HISS predicts that a (010) film of Tl4InI5 (about 10 Å thick, with Ag for the outermost In) has a theoretical smallest valence-to-conduction band gap at the same k-point of 2.709 eV.